Calculated properties

[LDA] IrRh2Co4 [C2/m]: density of states within about 0.2 eV of the Fermi level = 1.541 states/eV per atom, spin polarisation near the Fermi level = -7.31 %, largest spin moment on one atom = 1.470 μB
[HSE] Mn2CoSn [F-43m], (110) surface, 6.3 Å film: magnetic moment = 2.41 μB per atom
[vdW-DF-cx] Sn2GaSb (110) [I-42d], 11.2 Å film: density of states within about 0.2 eV of the Fermi level = 0.176 states/eV per atom
[RS-DDH] ZrGe2Si3N8 [Imm2]: computed widest gap near the Fermi level = 3.141 eV, computed gap between filled and empty levels = 3.141 eV